Computed values

CaNb2O6 [Pbcn], (311) surface by PBEsol → specific surface energy 0.9 J/m^2
Zn$_{4}$Ta$_{2}$O$_{9}$ [P$\bar{3}$c1] by r2SCAN → net magnetization 0.0 μB/atom